{"compound": "low-density non-crystalline InGaZnO₄ (mass density 5.53 g/cm³)", "system": "Ga atom (with a share of the trapped electrons; neighbours O at 1.87, 1.87 and 1.88 Å; nearest metal In at 2.60 Å; 3.42 Å from the defect) at interstitial H (charge -1; as a hydroxyl; nearest metals Zn at 2.3 Å, In at 2.6 Å, Zn at 2.9 Å, In at 2.9 Å and Ga at 2.9 Å)", "method": "DFT-r2SCAN", "remark": "such values missed their lab check; a learned potential made the glass; metals trap two of the electrons, and in HSE06 such forms are almost never as stable as charge +1; the sign means little, as η is near 1", "C_Q(⁷¹Ga) [MHz]": -14.7, "quadrupole asymmetry parameter η": 0.92}